Crystal  Space group  Case  Functional  Computed direct band gap [eV]
Cu2ClBr  #38  -  AM05  1.008
GeSnO4  Cmmm  -  PBE0  3.189
rubidium iodide (RbI)  -  two-dimensional structure  DFT (LDA)  3.860
MgBi2SnO6  #146  -  DFT-r2SCAN  3.736
CaMg2Bi2  #164  uniaxial strain ∥ [11-20]: -3%  DFT-PBEsol  0.484
Hg6S5Se  #115  -  HSE06+D3(BJ)  0.296
Bi2Sb2Se3Te3  #160  uniaxially strained by +2% along [1-100], zero transverse strain  PBE+D3(BJ)  0.204
InGaSe2  -  two-dimensional structure  DFT-PBE  1.520